Computed values

bare Ru(0001) versus amorphous Si3N4 with 4.3 F and 4.3 NH per nm², initial uptake of tricarbonyl(trimethylenemethane)ruthenium after the inhibitor aniline (100 Pa; a full layer wherever it stays), precursor partial pressure 10 Pa / transition-state theory on optB88-vdW//r²SCAN+rVV10 (no better than guessing on published processes) (remark: r2SCAN+rVV10 missed its lab check on sticking probabilities; first steps on ideal surfaces, not a film's selectivity; one patch of a glass that a learned potential made; the slab has a lower form; this approach missed its lab check on selectivity; uptake on Ru(0001) may be too high; uptake on fluorinated Si3N4 may be too low) / log10 of the uptake rate on Ru(0001) over that on fluorinated Si3N4 (150 °C): 12.7